First-principles data

A neutral Co-on-Yb antisite in YbCo2 in Fd-3m (24-atom cell, Co-rich) was studied in TM (remark: doubtful: it includes the strain energy of another functional's geometry), where its formation energy equals 1.03 eV.

V$_{\mathrm{Ba}}^{0}$ (site 1 of 2) in NbBiBa$_{2}$O$_{6}$ in R3 (supercell size: 30 atoms, reference: pure elements) was studied in DFT (PBEsol), where its formation energy equals 6.26 eV.

Within optB86b-vdW, a neutral W-on-Zr antisite in ZrWTi3C5 in R3m (40-atom cell, from the pure elements) (remark: doubtful: it includes the strain energy of another functional's geometry) is found to have a formation energy of 1.31 eV.

A neutral Ni-on-Pt antisite in Fe2PtPdNi8 in P4/mmm (48-atom cell, from the pure elements) was studied in MACE-MPA-0 (machine-learned potential), where its formation energy equals 0.07 eV.

Within HSE06 hybrid DFT, Sb$_{\mathrm{i}}^{0}$ in RbSbS$_{2}$ in P-1 (supercell size: 32 atoms, reference: pure elements) (remark: doubtful: it includes the strain energy of another functional's geometry) is found to have a formation energy of 2.35 eV.

Within HSE06 hybrid DFT, He$_{\mathrm{i}}^{0}$ in CASN in P2$_{1}$ (supercell size: 36 atoms, reference: pure elements) is found to have a formation energy of 1.61 eV.

A neutral Zn vacancy (site 4 of 5) in La2Zn7Ga in P-4m2 (30-atom cell, from the pure elements) was studied in optPBE-vdW (remark: doubtful: it includes the strain energy of another functional's geometry), where its formation energy equals 1.06 eV.

Within MACE-MPA-0 (machine-learned potential), Mg$_{\mathrm{Sn}}^{0}$ in SnGa$_{2}$MgN$_{4}$ in Pm (supercell size: 32 atoms, reference: pure elements) is found to have a formation energy of 0.51 eV.

Al$_{\mathrm{i}}^{0}$ in AlIn$_{7}$As$_{3}$Sb$_{5}$ in P3m1 (supercell size: 48 atoms, reference: pure elements) was studied in DFT (PBEsol) (remark: doubtful), where its formation energy equals 1.36 eV.

V$_{\mathrm{O}}^{0}$ (next to 1 Sb and 2 Y) in BiY$_{2}$SbO$_{8}$ in Cmmm (supercell size: 24 atoms, reference: pure elements) was studied in DFT-LDA (remark: doubtful: the cell isn't fully relaxed), where its formation energy equals 2.57 eV.

V$_{\mathrm{Mo}}^{0}$ (site 2 of 3) in Rh$_{5}$Mo$_{3}$ in Amm2 (32-atom host supercell, Mo-rich regime) was studied in r²SCAN+rVV10, where its formation energy equals 2.19 eV.

Within HSE06 hybrid DFT, a neutral Al vacancy (site 1 of 2) in Sc2Al3N5 in Imm2 (50-atom cell, from the pure elements) (remark: doubtful: it includes the strain energy of another functional's geometry) is found to have a formation energy of 9.37 eV.